Calculated properties

## ordered In0.6Al0.4Sb0.6As0.4 (space group Cm, No. 8)
GGA-PBEsol results
remark: doubtful: the gap is so narrow that the bands may be crossed or inverted
theoretical electronic band gap: 0.07 eV

## Ag2CdSiS3Te (space group Cm, No. 8), +2.4% (001) biaxial strain, out-of-plane dimension fixed
GGA-PBEsol results
theoretical electronic band gap: 0.39 eV

## Rh2BiAsS2 (space group P21, No. 4)
DD-RSH-CAM results
theoretical electronic band gap: 0.94 eV

## In5Ga3N4As4 (space group R3m)
r²SCAN results
theoretical electronic band gap: 0.00 eV

## C10H6Se2 (space group P-1, No. 2)
HSE06+D3 results
theoretical electronic band gap: 3.11 eV

## Ba3Sr3Ir3Al2Ga (space group Cm, No. 8)
HSE results
theoretical electronic band gap: 0.00 eV

## ordered Cs0.5Rb0.5KPtTe2 (space group C2, No. 5), under biaxial strain of +1% in the (010) plane
HLE17 results
theoretical electronic band gap: 1.18 eV

## Ag2In2STe3 (space group C2), at 1.5 GPa
HSE results
theoretical electronic band gap: 1.13 eV